[HSE06 hybrid DFT] tetragonal VGe2 [I4/mmm]: calculated bandgap = 0.00 eV
[DFT-LDA] orthorhombic W2IrPt5 [Amm2]: calculated bandgap = 0.00 eV
[HSE06 hybrid DFT] tetragonal NdSeF [P4/nmm]: calculated bandgap = 1.65 eV
[HSE12s] orthorhombic BaSrAu2P2 [Pmm2], (2,2) superlattice: calculated bandgap = 0.00 eV
[HSE06 hybrid DFT] monoclinic Ca2Mg2TaNbN6 [C2], (1,1) superlattice: calculated bandgap = 2.35 eV
[HSE06 hybrid DFT] monoclinic CsKTlGaPb2 [Pm], (2,2) superlattice: calculated bandgap = 0.00 eV
[HSEsol] Sn3Pb3S2Te4 [Pm]: calculated bandgap = 0.28 eV
[MS2] hexagonal Ti2SeS [P-6m2], (1,1) superlattice: calculated bandgap = 0.00 eV